Q: What does r²SCAN+U+rVV10 give for C7H9CoNO7 (space group P-1)?
A: The elastic constant C$_{11}$ is 83.1 GPa, the elastic constant C$_{12}$ is 41.8 GPa, the elastic constant C$_{13}$ is 18.8 GPa, the elastic constant C$_{22}$ is 94.4 GPa, the elastic constant C$_{23}$ is 24.4 GPa and the elastic constant C$_{33}$ is 47.3 GPa.

Task: estimate the r²SCAN+rVV10 shifted to the HSE06 gap result for Cs8 In2 O7 (space group P2$_{1}$/c, #14).
Answer: lowest photon energy with direct absorption coefficient α$_{dir}$ ≥ 1 μm⁻¹ 3.65 eV, theoretical excess of the optical onset over the energy gap 0.26 eV, lowest photon energy with direct absorption coefficient α$_{dir}$ ≥ 10 μm⁻¹ 4.39 eV, coefficient of direct absorption for 589 nm light 0.00 per μm and limiting efficiency of a 0.5-micrometre-thick solar cell based on the direct absorption spectrum 0.7 %

Q: What does r2SCAN give for Mn3 Mo1 Ti2 (space group P4/mmm, #123)?
A: The G-modulus is 101 GPa, the E-modulus is 257 GPa, the Poisson coefficient is 0.27, the theoretical density is 7.51 g/cc, the B is 188 GPa and the universal anisotropy is 0.36.

Q: What does HSE06 give for F1 Li4 O4 V1 (space group Cc, #9)?
A: The theoretical lowest direct bandgap is 5.82 eV and the theoretical SOC-corrected band gap is 5.73 eV.

Q: What does r²SCAN+rVV10 shifted to the HSE06 gap give for ordered Cs$_{0.5}$K$_{1.5}$TlCl$_{3}$ (space group C2/m, #12)?
A: The n at 589 nm along the indicatrix axis 49° from the crystallographic c axis is 1.76, the n$_{b}$(589 nm) is 1.76 and the index of refraction at 589 nm along a principal axis tilted 34° from a is 1.77.

Task: estimate the r²SCAN+rVV10 result for Bi2 Se1 Sn1 (space group P2$_{1}$/m, #11).
Answer: unscreened Drude plasma frequency ħω_p 4.71 eV, lowest principal unscreened plasma frequency 1.03 eV, lowest plasmon excitation energy 14.85 eV, plasmonic quality factor −ε$_{1}$/ε$_{2}$ at 633 nm 0.02, solar absorptance of an opaque sample 38 % and daylight transmission at 10 nm thickness 31 %

Task: estimate the r2SCAN result for S5 Se1 Y5 (space group C2/m, #12).
Answer: EFG tensor eigenvalue V$_{zz}$ for Se 1.34 ×10²¹ V/m² and electric field gradient asymmetry η at the selenium nucleus 0.28

Q: What does r2SCAN give for HfTi2GaC (space group P4/mmm)?
A: The theoretical SOC-corrected band gap is 0.00 eV.